formula	space group	functional	result
W$_{3}$Ge	No. 129	DFT-r2SCAN	density 16.68 g/cm³; energy above competing phases 55 meV/atom; cohesive energy 6.89 eV/atom; states at Fermi level 0.20 per eV per atom
NiCo$_{2}$Te$_{6}$	No. 12	DFT-r2SCAN	bulk modulus 72 GPa